DFT results

* a-InGaZnO4 (cooling rate 270 K/ps), O atom (neighbours Ga at 1.88 Å (which has 4 O), Zn at 1.99 Å (4 O), Zn at 2.00 Å (4 O), In at 2.48 Å (5 O); 2.78 Å from the defect) at an O vacancy (charge +1; the missing O was bonded to 2 In and 2 Zn; nearest metals Zn at 1.8 Å, In at 2.0 Å, Zn at 2.1 Å, In at 2.4 Å and Ga at 3.4 Å): r2SCAN (remark: not checked against measurements; a learned potential made the glass; it may ionize in a larger cell; this form is never the stable one in HSE06) isotropic component of the ¹⁷O hyperfine tensor -80.0 MHz, ¹⁷O HFC tensor principal value of least magnitude -74.0 MHz, ¹⁷O hyperfine coupling A_yy (intermediate-magnitude principal value) -75.0 MHz, principal ¹⁷O hyperfine coupling constant of largest magnitude -93.0 MHz
* clean Ru(0001) surface, reaction Ru(tmm)(CO)3 → C7H5O3Ru* + H* (by C-H scission; Ru(tmm)(CO)3 = tricarbonyl(trimethylenemethane)ruthenium) at a full inhibitor layer of butylphosphonic acid (bound by BuPO3H2 → PC4H10O3* + ½ H2; 5.7 per nm²), 1.57 nm² cell, gas at 10 Pa: transition-state theory on rev-vdW-DF2//r2SCAN+rVV10 (remark: not checked against measurements; a surface atom is drawn up, over an unknown barrier; from a constrained structure, not a true saddle; its electronic state is in doubt; the final products' energy is unknown; the reference layer relaxed to a lower form; with estimated vibrations) lg(r_net / s⁻¹) per site, competing pathways excluded, T = 150 °C -95.6, lg(r_net / s⁻¹) per site, competing pathways excluded, T = 250 °C -77.5, lg(r_net / s⁻¹) per site, competing pathways excluded, T = 350 °C -65.3
* Si dangling bond (backed by three N) with added Cl near the interface of SiO2 on Si3N4, 6.8 Å into the amorphous Si3N4 from interface 1: r2SCAN (remark: one site in one model; the site was built around H, so may be tight; a lower structure may be missing; not checked against measurements) reaction energy for defect passivation using Cl2 molecules as source or sink of atoms, Fermi level at the middle of the amorphous Si3N4 band gap (exothermic negative) -1.30 eV, reaction energy of passivation by HCl with release of 1/2 H2, Fermi level at midgap of amorphous Si3N4 (negative = exothermic) -0.33 eV
* Cl/Ge(001)-(2×1), Cl-covered everywhere but the reaction site, reaction Ge2H6(g) → GeH3* + GeH3* (dissociative adsorption) at the two atoms of one dimer (bare Ge and bare Ge), 2.56 nm² cell: r2SCAN+rVV10 (remark: not checked against measurements) E_ads before reaction (negative = bound) -0.85 eV, reaction energy with the separated reactants as the zero of energy, to the product -2.22 eV
* OH-terminated amorphous SiO2 (4.1 OH nm⁻²), Mo(CO)6 adsorbed on a full inhibitor layer of butyl(dimethylamino)dimethylsilane (bound by SiMe2(nBu)(NMe2) + H* → SiC6H15* + C2H7N; 2.1 per nm²), 1.45 nm² cell: ωB97M-V//r2SCAN+rVV10 (remark: not checked against measurements; one patch of a glass that a learned potential made; the slab has a lower form) molecular adsorption energy (negative if bound) -0.49 eV
* cyclo[CH2CH2CH2CH2CH2CH2](ads) on Mo(110): RPBE//rev-vdW-DF2 (remark: the same calculation in rev-vdW-DF2 missed its lab check) energy of adsorption (negative = exothermic) 0.35 eV, ΔE_form (ref. CH4(g) and H2(g)) 5.06 eV
* corundum (alumina), Rh_i, net spin 1 μB at charge +2 and 2 μB at charge +1: HSE06 (remark: the carrier changes its orbital on the way; such barriers missed their lab check, and real ones can be far lower) Marcus barrier height for electron trapping at the defect with charge +2 1.00 eV, activation barrier for capture of a hole at charge +1, Marcus model 0.83 eV
* transition state for diffusion of O into the Al-terminated θ-CuAl2(001) surface, 1.4 O atoms/nm², between its most stable site up to 2.15 Å deep and that 2.15 to 5 Å deep: rev-vdW-DF2 maximum host-atom displacement 0.44 Å, strain energy in the host matrix 0.72 eV